Computed values

[HSE03] Zn₂Mg₂SiGeO₈ (#8) (remark: doubtful: it includes the strain energy of another functional's geometry): energy of mixing ΔE_mix (reference states: MgZnSiO₄ and MgZnGeO₄, both in space group Cm) = 1.392 meV/atom